According to SevenNet-0 (machine-learned potential), EuYbMg4Bi4 in C2/m, monoclinic has a volume of 31.5 Å³ per atom.
At the HSE06 hybrid DFT level, Al2GaP3 in Cc, monoclinic (remark: doubtful: it includes the strain energy of another functional's geometry) shows an energy relative to the Imm2 order of -0.021 meV/atom.